First-principles data

Hf_Sc in ScSi(010) (Sc-terminated, top-plane site), cell axes ordered c < a < b
functional: RPBE on rescaled rev-vdW-DF2 geometries
remark: the same calculation in rev-vdW-DF2 missed its lab check on pure metals; run without spin, though it may be magnetic
E_f(Hf_Sc) with respect to solid Hf and Sc: 0.81 eV

non-crystalline In-Ga oxide of metal composition In:Ga = 1:1, In atom (bonded to 5 O at 2.01 to 2.17 Å), quenched sample no. 7, free of defects
functional: r²SCAN
remark: such values missed their lab check, which had only other elements; a learned potential made the glass
QCC C_Q for In-115: -169 MHz
asymmetry ηQ of the quadrupole coupling tensor: 0.83

CH3CH2I* → CH3CHI* + H* on Rh(111) precovered with 5.0 I/nm², slab area 1.01 × 10⁻¹⁴ cm² per cell
functional: harmonic transition-state theory on optB88-vdW//rev-vdW-DF2
remark: the same calculation in rev-vdW-DF2 missed its lab check on clean surfaces' barriers
200 °C forward rate constant, log10(k/s⁻¹): 2.0
300 °C forward rate constant, log10(k/s⁻¹): 3.8
400 °C forward rate constant, log10(k/s⁻¹): 5.1
300 °C reverse rate constant per site at unit coverages, log10(k/s⁻¹): 6.6
decadic logarithm of the reactive sticking coefficient at 300 °C in the absence of blocking by the layer: -7.9

Ca/Ta-codoped HfO2 in the antipolar Pbca phase, 3.12 cation% Ca and 6.25 cation% Ta, zero stress, one Hf29Ta2CaO64 special quasirandom structure (SQS)
functional: GGA-PBEsol
remark: not checked against measurements
shortest axis of the pseudocubic unit cell: 4.990 Å
second-longest pseudocubic lattice parameter: 5.048 Å
longest pseudocubic lattice constant: 5.217 Å

sinoite (disilicon dinitride oxide), Fe atom occupying a Si lattice site, total magnetic moment 5 μB for q = -1 and 4 μB for q = -2
functional: r²SCAN + one-dimensional multiphonon theory with HSE06 coupling
remark: such values missed their lab check badly, and real capture can be far faster
electron capture cross section by direct multiphonon emission at 300 K for the defect in charge state -1: 1.1e-24 cm²

otherwise bare Si(001)-2×1 with one C atom in the nearest like top site that isn't bonded to the site, reaction SiH2Cl* → SiH2* + Cl* (decomposition of an adsorbed fragment; the group's Cl moves to a surface Si atom that is three or more bonds from its site, and its Si atom bonds to a surface Si atom that is two bonds from its site) at the two atoms of one dimer (Si-SiH2Cl and Si-Cl), slab model with a 2.36 nm² lateral cell
functional: HSE06-D3(BJ)//r²SCAN+rVV10
remark: not checked against measurements; the reference surface relaxed to a lower form
energy of reaction to the product, lowest-energy site found: -0.60 eV

aqueous cleavage of the Ge-O bond of GeH2(GeH3)-OH (a cluster model of germanium) by water, extra explicit H2O: 3, medium: pure water, mechanism: associative
functional: LC-ωPBE-D3(BJ)/SMD//B3LYP-D4
remark: this method missed its lab check
ΔGRC relative to isolated reactants (T = 25 °C): 14.2 kJ mol⁻¹
ΔGIM relative to the sum of the isolated reactants (adduct intermediate, T = 25 °C): 101.3 kJ mol⁻¹
G(product complex) − G(separated reactants) at 25 °C: 16.4 kJ mol⁻¹

dititanium nitride (P42/mnm), He bound to the N vacancy
functional: RPBE on rescaled r²SCAN geometries
remark: not checked against measurements
base-10 logarithm of the number of vacancies per host atom needed to bind half of the helium atoms at 100 °C: -4.9
base-10 logarithm of the number of vacancies per host atom needed to bind half of the helium atoms at 400 °C: -2.8
base-10 logarithm of the number of vacancies per host atom needed to bind half of the helium atoms at 800 °C: -1.8